Calculated properties

Crystal; Symmetry; Method; Remark; Total energy with respect to the Pmm2 configuration with 62% unlike-atom pairs [meV/atom]
HfZr2TiN4; C2; r2SCAN; doubtful: it includes the strain energy of another functional's geometry; -8.353